| formula | symmetry | method | remark | E<sub>form</sub> [eV atom⁻¹] | measured |
|---|---|---|---|---|---|
| Pb<sub>4</sub>CdSe<sub>2</sub>Te<sub>3</sub> | R3m | hybrid DFT (HSE06) | - | -0.5 | - |
| In<sub>2</sub>Al<sub>3</sub>As<sub>3</sub>Sb<sub>2</sub> | R3m | DFT (r2SCAN) | - | -0.3 | - |
| YZrAl<sub>4</sub> | F-43m | DFT (r2SCAN) | - | -0.6 | - |
| Cd4S2SeTe | I-4 | rSCAN | - | -0.7 | - |
| SrLaGa4 | I-4m2 | DFT (LDA) | - | -0.6 | - |
| AgHg2GaS4 | I-42m | DFT (LDA) | doubtful: it includes the strain energy of another functional's geometry | -0.4 | - |
| MgLaRh<sub>4</sub> | F-43m | optB88-vdW | doubtful: it includes the strain energy of another functional's geometry | -0.5 | - |
| Cu<sub>2</sub>SnTe<sub>3</sub> | Imm2 | optPBE-vdW | - | -0.1 | Cu2SnTe3 (phase not stated): formation enthalpy = -118.7 kJ/mol (298 K, EMF) |
| Na5LiO6 | R32 | hybrid DFT (HSE06) | - | -1.1 | - |
| In<sub>3</sub>AlN<sub>3</sub>Sb | Pmm2 | optB88-vdW | doubtful: it includes the strain energy of another functional's geometry | 0.0 | - |
| TiRuAl<sub>2</sub> | P-6m2 | hybrid DFT (HSE06) | doubtful: it includes the strain energy of another functional's geometry | -0.5 | - |
| manganese metagermanate ilmenite | - | DFT (PBEsol) | - | -1.6 | - |
| SrCaSn | F-43m | DFT (PBEsol) | - | -0.6 | - |
| Ti<sub>3</sub>TaIn<sub>2</sub> | P-3m1 | PET-MAD-S 1.6 (machine-learned potential) | - | -0.2 | - |
| ZrNi<sub>2</sub>As<sub>2</sub> | I4/mmm | TPSS | doubtful: it includes the strain energy of another functional's geometry | -0.6 | - |
| WMoRhPt | Pmmm | DFT (PBEsol) | - | -0.3 | - |
| rhombohedral double perovskite La<sub>2</sub>MnNiO<sub>6</sub> | - | DFT (PBEsol) | - | -2.5 | - |
| NiRh3Al8 | Pm-3m | DFT (r2SCAN) | - | -0.6 | - |
| Nb<sub>5</sub>RuCN<sub>5</sub> | P3m1 | rev-vdW-DF2 | doubtful: it includes the strain energy of another functional's geometry | -0.8 | - |
| RbBrF<sub>2</sub> | P6<sub>3</sub>/mmc | DFT (PBEsol) | - | -1.9 | - |
| GaSBr | Pmn21 | r2SCAN+D3(BJ) | - | -1.0 | - |
| InBiO2 | R-3m | DFT (LDA) | - | -1.4 | - |
| TaNb3P3N | Cm | hybrid DFT (HSE06) | - | -1.0 | - |
| Mg<sub>2</sub>BeS<sub>3</sub> | Cc | MACE-MPA-0 (machine-learned potential) | - | -1.3 | - |
| TiVW<sub>2</sub>N<sub>4</sub> | Pmm2 | MACE-MPA-0 (machine-learned potential) | - | -0.8 | - |
| Rh<sub>3</sub>Cu | P4/mmm | TPSS | - | 0.0 | - |
| Ni<sub>10</sub>SiGe | P-1 | SevenNet-l3i5 (machine-learned potential) | - | -0.2 | - |
| TaIr | P4/mmm | DFT (PBEsol) | - | -0.6 | - |
| In<sub>7</sub>P<sub>3</sub>Bi<sub>2</sub>Sb<sub>2</sub> | R3m | PET-OMAD-S (machine-learned potential) | - | 0.0 | - |
| RhNiP | P4/nmm | revTPSS | - | -0.7 | - |
| CaRhPtO<sub>6</sub> | P312 | DFT (r2SCAN) | - | -1.2 | - |
| strontium gallate | Fd-3m | DFT (LDA) | doubtful: it includes the strain energy of another functional's geometry | -2.4 | - |